Simulation summary

Compound	Theory	Remark	log10 of the forward rate coefficient in s⁻¹ at 200 °C	log10 of the forward rate coefficient in s⁻¹ at 300 °C	log10 of the forward rate coefficient in s⁻¹ at 400 °C	log10 of the reverse rate constant in s⁻¹ at 300 °C, per site at unit coverages
CCHC(CC)CHCHCC* → CCHCCHCHCC* + C2* on Ru(0001)	harmonic transition-state theory on optB88-vdW//rev-vdW-DF2	the same calculation in rev-vdW-DF2 missed its lab check on barriers	0.6	2.9	4.4	3.6
*Mo(CO) → *Mo + *CO on Mo(321)	harmonic transition-state theory on r2SCAN+rVV10//rev-vdW-DF2	the same calculation in rev-vdW-DF2 missed its lab check on barriers	6.2	7.5	8.4	9.9